Simulation summary

VNb (space group Fd-3m) (on the lattice of TaNb) was studied in r²SCAN (remark: doubtful), where its minimum optical phonon frequency ω_min at the Γ point (imaginary modes negative) equals 141.3 1/cm.

AsLiO4Zn (space group I-4, #82) was studied in PET-OMAD-S+D3(BJ) (machine-learned potential), where its minimum optical phonon frequency ω_min at the Γ point (imaginary modes negative) equals 157.6 1/cm, its orientation-averaged phonon thermal conductivity at 300 K equals 8.120 W/(m K), its basal-plane (⊥ c) lattice thermal conductivity at T = 300 K equals 6.809 W/(m K), its lattice thermal conductivity κ_L along c at 300 K equals 10.74 W/(m K) and its orientation-averaged phonon thermal conductivity at 300 K for isotopically pure material equals 8.219 W/(m K).

Within SevenNet-l3i5 (machine-learned potential), AuGeZn (space group F-43m, #216) is found to have a minimum optical phonon frequency ω_min at the Γ point (imaginary modes negative) of 98.59 1/cm.

Y2CuZnP2O2 (space group P-4m2) (on the lattice of Y2CuZnAs2O2) was studied in PBEsol, where its minimum optical phonon frequency ω_min at the Γ point (imaginary modes negative) equals 41.49 1/cm.